Crystal  Space group  System  Theory  Remark  Result
zincblende AlAs  F-43m, no. 216  (Te_As–C_As) defect complex, charge 0, atom: Al with 1 C at 1.99 Å, 2 As at 2.50 Å and 1 Te at 2.77 Å, 2.0 Å from the defect  PBEsol ΔSCF on r2SCAN geometries  such values missed their lab check, which had only other elements; one k-point can split like atoms by about 0.3 eV  change in aluminum 2p binding energy from its perfect-crystal value 0.25 eV
o-Hf0.5Zr0.5O2(100) on a-Al2O3  -  Al atom (bonded to 6 O at 1.86 to 2.06 Å; bonded to the added O; 2.4 Å into the amorphous Al2O3 from the interface) at interstitial O (charge -2; 3.4 Å into the amorphous Al2O3 from the interface) in a stack  r2SCAN ΔSCF on HSE06 geometries  atoms' shifts narrowly missed their lab check; one small model of the interface; the alloy is an ordered stand-in; includes a wider rearrangement of the stack; a lower structure may be missing; the frozen core made Al's shifts 12% off in test molecules  core-level shift (CLS) of Al 2p from its mean binding energy inside the pristine (defect-free) amorphous Al2O3 -0.17 eV
Si3N4/Al0.25Ga0.75N structure with polar interfaces  -  Al atom (bonded to 3 N at 1.76 to 1.89 Å; 2.2 Å from the defect's centre; 1.1 Å into the Al0.25Ga0.75N from the interface at the N face (000-1) of Al0.25Ga0.75N) at an N vacancy (charge +1; 3.3 Å into the Al0.25Ga0.75N from the interface at the N face (000-1) of Al0.25Ga0.75N) in a stack  r2SCAN ΔSCF on HSE06 geometries  atoms' shifts narrowly missed their lab check; one small model of the interface; the frozen core made Al's shifts 12% off in test molecules  Al 2p core-level shift relative to the same atom in the defect-free structure 0.91 eV